Calculated properties

CGe₂ [I-4m2, tetragonal]
functional: r2SCAN meta-GGA
V/N: 15 A^3/atom

ZrSn2S2Se4 [P3m1], +1.2% uniaxial strain along [0001]
functional: HSE06+D3(BJ)
V/N: 24 A^3/atom